First-principles data

formula; symmetry; system; method; theoretical band gap E_g [eV]
CdBeSe2; Pna21; -; DFT-r2SCAN; 2.38
Ca4In7RhO16; No. 6; -; DFT-r2SCAN; 1.22
Ag3SbO4; No. 76; treated as non-magnetic; DFT-r2SCAN; 0.27
delafossite copper aluminum oxide; No. 166; -; an optimally tuned hybrid with spin-orbit coupling; 4.00
Ba2HfRuSiO3; No. 129; -; DFT-r2SCAN; 0.00
BaGe (barium monogermanide); No. 19; -; DFT-HSE06; 0.36
UO2(SO4) (uranyl sulfate); No. 12; -; DFT-HSE06; 4.75
Zr2CuAs; P21/m; -; DFT-r2SCAN; 0.00